First-principles data

SnSiGe2 [P-4m2]; PET-OMAD-S (machine-learned potential); alloy formation enthalpy from the F-43m parent compounds SiGe and SnGe: 38.44 meV/atom